DFT results

VMo4GeSi2 (space group I4/mcm, tetragonal) by PBEsol → elastic stiffness constant C33 401.7 GPa, elastic stiffness constant C44 116.7 GPa, ν (Hill average) 0.281, v_L (polycrystal) 6.962 km/s, transverse sound velocity v_t of the polycrystalline aggregate 3.840 km/s, Debye temperature Θ_D from the average sound velocity 528.5 K